Compound & Symmetry & Case & Functional & Remark & Result \\
\hline
solid Al2(C5H8N3)2(Me)4 (C5H8N3 has SMILES C1CN2CC[N-]C2=N1) & - & molecular crystal, space group P-1, 2 formula units per primitive cell, an ordered model of a disordered crystal & rev-vdW-DF2 & - & D$_{calc}$ 1.284 g cm⁻³ \\
tetragonal (P42/nmc) HfO2 with Ba on 3.12% of the cation sites and compensating vacancies on 1.56% of the O sites & - & stress-free, one quasi-random Hf31BaO63 cell & r²SCAN+rVV10 & the tetragonal cell is distorted, and is tetragonal only on average & density (ρ) 10.405 g cm⁻³; effective polar phonon frequency ω$_{eff}$ 229 cm⁻¹ \\
solid Rh2(C14H18)(CO)4 (C14H18 has SMILES CC1=C(C)C2=C(C)C(C)=C(C)C2=C1C) & - & molecular crystal in the P21/c structure, primitive cell of 4 formula units & rev-vdW-DF2 & - & D$_{calc}$ 1.855 g cm⁻³; unique-axis lattice constant 10.751 Å \\
polar orthorhombic (Pca21) HfO2 with Ti on 12.5% of the cation sites & - & (001) film at +2% biaxial strain, one quasi-random Hf28Ti4O64 cell & r²SCAN+rVV10 & - & density (ρ) 9.599 g cm⁻³; effective polar phonon frequency ω$_{eff}$ 254 cm⁻¹ \\
Al3 Sc1 & Pm-3m, No. 221 & anti-site disordering, long-range order parameter S = 0.90, with 1 fully ordered and 0 fully disordered & DFT (PBEsol) & - & D$_{calc}$ 3.06 g cm⁻³; volume dilatation referred to a perfect lattice of as many sites (uncertain by no less than 0.5 percentage points) 0.9 % \\
monoclinic (P21/c) HfO2 with Sr on 3.12% of the cation sites and compensating vacancies on 1.56% of the O sites & - & clamped to the polar phase's (001) plane at +1% biaxial strain, in its own lowest orientation, one quasi-random Hf31SrO63 cell & r²SCAN+rVV10 & - & density (ρ) 9.929 g cm⁻³; effective polar phonon frequency ω$_{eff}$ 330 cm⁻¹ \\
CoSi2 & Fm-3m & randomly placed Co vacancies, 2.9 per 100 lattice sites, or 9% of the Co sites & DFT (PBEsol) & - & D$_{calc}$ 4.93 g cm⁻³; volume dilatation referred to a perfect lattice of as many sites (uncertain by no less than 0.5 percentage points) -1.3 % \\
Al-doped tetragonal (P42/nmc) HfO$_{2}$ with Al on 12.5% of cation sites and compensating vacancies on 3.12% of O sites & - & in-plane lattice fixed to the polar phase's (111) plane at -2% biaxial strain, most stable orientation of this phase, one Hf$_{28}$Al$_{4}$O$_{62}$ special quasirandom structure & r²SCAN+rVV10 & the tetragonal cell is distorted, and is tetragonal only on average & density (ρ) 9.773 g cm⁻³; effective polar phonon frequency ω$_{eff}$ 284 cm⁻¹ \\
Si-doped tetragonal HfO$_{2}$ (P42/nmc) with 6.25% of the cation sites substituted & - & in-plane lattice fixed to the polar phase's (111) plane at +2% biaxial strain, most stable orientation of this phase, one Hf$_{30}$Si$_{2}$O$_{64}$ special quasirandom structure & r²SCAN+rVV10 & the tetragonal cell is distorted, and is tetragonal only on average & density (ρ) 10.023 g cm⁻³; effective polar phonon frequency ω$_{eff}$ 262 cm⁻¹ \\
Si2 Ta1 & P6$_{2}$22, No. 180 & vacancies created by randomly removing Ta atoms, 5.8 defects per 100 lattice sites, i.e. 17% of the Ta sublattice & DFT (PBEsol) & - & D$_{calc}$ 8.10 g cm⁻³; volume dilatation referred to a perfect lattice of as many sites (uncertain by no less than 0.5 percentage points) -2.0 % \\
solid Mo(C5H12N2S)(CO)5 (C5H12N2S has SMILES CN(C)C(=S)N(C)C) & - & molecular crystal in the P21/c structure, primitive cell of 4 formula units & rev-vdW-DF2 & - & D$_{calc}$ 1.738 g cm⁻³; unique-axis lattice constant 10.623 Å; Γ-point frequency of the lowest optical branch 22 cm⁻¹ \\
polar orthorhombic (Pca21) Hf0.5Zr0.5O2 with Sn on 6.25% of the cation sites & - & (001) film at -2% biaxial strain, one quasi-random Hf15Zr15Sn2O64 cell & r²SCAN+rVV10 & - & density (ρ) 8.448 g cm⁻³; effective polar phonon frequency ω$_{eff}$ 328 cm⁻¹ \\
wurtzite AlN with Sr on 8.33% of the cation sites and Hf on 8.33% of the cation sites & - & stress-free, one quasi-random Al40Sr4Hf4N48 cell & r²SCAN+rVV10 & - & density (ρ) 4.276 g cm⁻³; effective IR-active phonon frequency for E ⊥ c 595 cm⁻¹; effective polar phonon frequency (∥ c) 518 cm⁻¹ \\
solid Ag(C8H23Si3)(C11H20N2) (C8H23Si3 has SMILES CC[Si-]([Si](C)(C)C)[Si](C)(C)C, C11H20N2 has SMILES CC(C)(C)n1[c-][n+](C(C)(C)C)cc1) & - & molecular crystal, space group P-1, 2 formula units per primitive cell & rev-vdW-DF2 & - & D$_{calc}$ 1.257 g cm⁻³; Γ-point frequency of the lowest optical branch 14 cm⁻¹ \\
solid Cu(hfac)2 & - & 1 formula unit per primitive cell of the P-1 molecular crystal & rev-vdW-DF2 & - & D$_{calc}$ 2.278 g cm⁻³; Γ-point frequency of the lowest optical branch 22 cm⁻¹ \\
O-deficient orthorhombic Pca2_1 ZrO$_{2}$ with uncompensated vacancies on 1.56% of the O sites & - & epitaxial (001) film, in-plane biaxial strain of +2%, Zr$_{32}$O$_{63}$ supercell & r²SCAN+rVV10 & - & density (ρ) 5.858 g cm⁻³; effective polar phonon frequency ω$_{eff}$ 289 cm⁻¹ \\